Computed values

B1 In1 Ti2 Zr1 (P4/mmm); GGA-PBEsol; DOS near E_F (about ±0.2 eV): 0.716 states/eV per atom; G_VRH: 91.33 GPa; Young's modulus (Voigt–Reuss–Hill average): 221.9 GPa; elastic tensor component C11: 287.1 GPa; elastic tensor component C12: 59.98 GPa; elastic tensor component C13: 42.30 GPa